{"formula": "MgZnSi2As4", "sg": "I-4", "xc": "r²SCAN", "ΔE_f [eV atom⁻¹]": -0.34}
{"formula": "cesium hexabromobismuthate(III)", "sg": "P4₂/m, tetragonal", "xc": "r2SCAN+rVV10", "ΔE_f [eV atom⁻¹]": -1.63}
{"formula": "beta-TaRu", "xc": "r²SCAN", "ΔE_f [eV atom⁻¹]": -0.33}
{"formula": "intermetallic ZrAgSn", "sg": "P6₃mc, hexagonal", "xc": "r²SCAN", "ΔE_f [eV atom⁻¹]": -0.30}
{"formula": "ZrOSe", "sg": "R3̄m, rhombohedral", "xc": "r2SCAN+rVV10", "ΔE_f [eV atom⁻¹]": -2.63}
{"formula": "CALYO", "sg": "I4mm, tetragonal", "xc": "r²SCAN", "ΔE_f [eV atom⁻¹]": -3.51}
{"formula": "Ti2N2Se", "sg": "Immm", "xc": "r2SCAN+rVV10", "ΔE_f [eV atom⁻¹]": -1.57}
{"formula": "vanadium monoxide", "sg": "Pmmn, orthorhombic", "xc": "r²SCAN", "ΔE_f [eV atom⁻¹]": -2.23, "lab value": "VO (face-centred cubic, Fm-3m): formation enthalpy = -2.238 eV/atom (298 K)"}
{"formula": "La₄GeC₄", "sg": "Cc, monoclinic", "xc": "PBEsol", "ΔE_f [eV atom⁻¹]": -0.33}
{"formula": "intermetallic IrPtBe₂", "sg": "Fm3̄m, cubic", "xc": "r²SCAN", "ΔE_f [eV atom⁻¹]": -0.74}
{"formula": "CaOsBeH6", "sg": "P3m1", "xc": "PBE", "ΔE_f [eV atom⁻¹]": -0.30}
{"formula": "Tl4SiO4", "sg": "I41/a", "xc": "r²SCAN", "ΔE_f [eV atom⁻¹]": -1.52}
{"formula": "MgGeI₄", "sg": "P2₁/m, monoclinic", "xc": "r2SCAN+rVV10", "ΔE_f [eV atom⁻¹]": -0.76}
{"formula": "intermetallic CaYPtZn", "sg": "F4̄3m, cubic", "xc": "PBEsol", "ΔE_f [eV atom⁻¹]": -0.65}
{"formula": "Pt₂P₃S", "sg": "P1̄, triclinic", "xc": "r²SCAN", "ΔE_f [eV atom⁻¹]": -0.62}
{"formula": "barium zinc hydride (BaZnH)", "sg": "Cmcm, orthorhombic", "xc": "r2SCAN+rVV10", "ΔE_f [eV atom⁻¹]": -0.34}
{"formula": "NaLiBe2F6", "sg": "P42/nnm", "xc": "r2SCAN+rVV10", "ΔE_f [eV atom⁻¹]": -3.31}
{"formula": "platinum zinc germanide (PtZnGe)", "sg": "P4₂/mmc, tetragonal", "xc": "r²SCAN", "ΔE_f [eV atom⁻¹]": -0.43}
{"formula": "Cs2ThI6", "sg": "Fm-3m", "xc": "r2SCAN+rVV10", "ΔE_f [eV atom⁻¹]": -1.64}
{"formula": "KNa4Au", "sg": "P4/mmm", "xc": "r²SCAN", "ΔE_f [eV atom⁻¹]": -0.07}
{"formula": "CuBr", "sg": "Fm-3m", "xc": "PBEsol", "ΔE_f [eV atom⁻¹]": -0.06, "lab value": "CuBr (A): formation enthalpy = -25 kcal/mol (298 K)"}
{"formula": "rubidium aluminum titanium oxide (RbAlTiO₄)", "sg": "C2, monoclinic", "xc": "r²SCAN", "ΔE_f [eV atom⁻¹]": -3.05}
{"formula": "gallium aluminum nitride (GaAlN₂)", "sg": "P4̄m2, tetragonal", "xc": "HSE06", "ΔE_f [eV atom⁻¹]": -1.01}
{"formula": "TiWO₂F₆", "sg": "Amm2, orthorhombic", "xc": "r2SCAN+rVV10", "ΔE_f [eV atom⁻¹]": -3.14}